DFT results

Within PBEsol, on the structure from r2SCANh, Lu2W3O12 (space group #32) is found to have a clamped-ion dielectric permittivity within GGA-PBEsol of 3.38.